First-principles data

Ba2In in P-62m by DFT-r2SCAN => density ρ 4.680 g/cm³, average nearest-neighbor distance 3.587 angstrom, unit-cell parameter a 9.118 angstrom, c-axis length 5.757 angstrom, mean first-shell distance at the Ba site 4.080 angstrom
CrZrP in Pnma by r²SCAN+rVV10 => ΔHf -1.04 eV per atom
NbTa2Ti3Ge4 in Amm2, +1% equibiaxial strain in (001) by DFT-r2SCAN => maximum distance from Nb to its first-shell neighbors 2.747 angstrom, lattice strain Δd/d0 of the (001) planes -0.665 %
body-centered cubic tin by WC => electronic DOS in a window of about ±0.2 eV centered on the Fermi energy 0.577 states/eV per atom, mean Fermi speed 14.82 10⁵ m/s
NbTaO5 in Pm by HSE06@PBE => calculated smallest direct gap 4.283 eV
AlAgSiO4 in I-4 by RPA@r²SCAN (remark: doubtful: it includes the strain energy of another functional's geometry) => ΔHf -2.54 eV per atom
MoNb2ZrS8 in Imm2 by DFT (LDA) (remark: doubtful: it includes the strain energy of another functional's geometry) => ΔHf -1.28 eV per atom
Ga5RuU in P4/mmm, applied [110]–[001] shear of +2.4% by DFT-r2SCAN (remark: not the ground state; doubtful) => shear stress τ 1.822 GPa